DFT results

CdMn2O3 in C2/m (spins ferromagnetic) was studied in rSCAN (remark: doubtful: it includes the strain energy of another functional's geometry), where its enthalpy of formation equals -1.67 eV per atom.

Within DFT (PBE), Sr2LaFeO6 in R-3 is found to have a volume per atom of 14.3 Å³ per atom.